Crystal	Space group	Case	Functional	Remark	Result	experiment
CsGaTe2	#140	-	r²SCAN+rVV10	-	wavenumber of the lowest optical phonon at the Γ point 44 cm-1; maximum zone-center phonon frequency with LO-TO splitting 225 cm-1	-
cubic GeS	#225	-	r²SCAN+rVV10	-	ΔHf -0.18 eV per atom	GeS (Pnma): formation enthalpy -69 kJ/mol (298 K)
Sn6SrY	#123	wavelength: 633, thickness: 10	PBE, from the optical spectrum	-	Drude plasma frequency 5.85 eV	-
BiSbSeS2	R3m	-	DD-r²SCANH with spin-orbit coupling	-	theoretical energy gap 0.70 eV	-
Ag2S4SbTm	#3	-	r2SCAN	4f moments left out	net spin moment 0.00 μ_B/atom	-
α-FeNaO2	#166	-	r²SCAN+U	-	theoretical lowest direct bandgap 2.07 eV	-
K2Te3	#71	-	r²SCAN+rVV10	-	net spin moment 0.00 μ_B/atom	-
MgPtSn	#131	-	r2SCAN	-	solar absorptance of a flat surface 29 %; −ε′/ε″ (633 nm) 1.44; 633 nm reflectivity 73 %; visible light transmittance of a film 10 nm thick 47 %; polarization-dependent reflectance difference (633 nm) 5 points; mean interband contribution to Im ε between 800 and 2500 nm 40.5	-